CsI6Ta in No. 15; r²SCAN+rVV10; density: 5.52 g/cm3; energy of cohesion: 3.11 eV per atom
Li3CrH2O2 in I4/mmm; DFT (r2SCAN); net spin moment: 0.00 Bohr magnetons per atom